DFT results

When triclinic NbI5 (space group P-1, no. 2) is calculated with rev-vdW-DF2 (remark: has imaginary modes), the energy of a P21/c polymorph relative to this structure is 0.012 eV per atom.